First-principles data

| formula | symmetry | case | method | result |
|---|---|---|---|---|
| Ti2PdNiSi4 | Pm | -1.2% uniaxial strain along [010] | BEEF-vdW | average DOS within approximately ±0.2 eV of the Fermi level 0.419 states/eV per atom; strain-induced change in total energy 0.732 meV per atom; uniaxial normal stress (compression negative) -1.272 GPa |
| FeIr4Zn2Sn | P4/mmm | - | DFT (PBEsol) | average DOS within approximately ±0.2 eV of the Fermi level 0.225 states/eV per atom; spin polarization P close to the Fermi level 27.18 %; maximum local spin moment 3.171 μB; spin-orbit-induced magnetic anisotropy energy (positive for an easy axis) -0.770 meV per atom; E_MCA/V (easy axis positive) -8.699 MJ/m³; element-resolved orbital moment for the most magnetic element 0.084 μB |
| In2Co2Pd3 | C2/m | - | DFT (PBEsol) | a-axis lattice constant 8.479 angstrom; lattice parameter b 4.076 angstrom; c 6.110 angstrom; theoretical density 10.63 g/cm3; mean NN distance 2.538 angstrom; cell angle beta (conventional cell) 99.45 deg |
| PtCoTi6 | I4/mmm | - | DFT (PBEsol) | lowest optical phonon frequency at Γ (imaginary shown as negative) 95.29 cm^-1 |
| SrCo3O4 | Cmmm | - | r2SCAN+rVV10 | magnetization M 1.00 Bohr magnetons per atom |
| CoZr3Si3 | C2/m | - | DFT (r2SCAN) | theoretical energy gap 0.00 eV |
| Cr7Ge | Pm-3 | +1% equibiaxial strain in (111) | DFT (r2SCAN) | mean atomic volume 11.8 Å³ per atom |
| NiCo3Fe3 | I4mm | - | DFT (r2SCAN) | average DOS within approximately ±0.2 eV of the Fermi level 0.664 states/eV per atom; spin polarization P close to the Fermi level -61.88 %; maximum local spin moment 2.911 μB |